formula & case & theory & metastable (+5/+4) transition level above the valence band [eV] & metastable (+5/+4) transition level below the conduction band [eV] & metastable (+4/+3) transition level above the valence band [eV] & metastable (+4/+3) transition level below the conduction band [eV] & metastable (+3/+2) triple donor level above the valence band [eV] & metastable (+3/+2) triple donor level below the conduction band [eV] \\
\hline
baddeleyite-type HfO$_{2}$ & S on the O site & HSE06 & 0.32 & 5.37 & 2.04 & 3.64 & 0.88 & 4.80 \\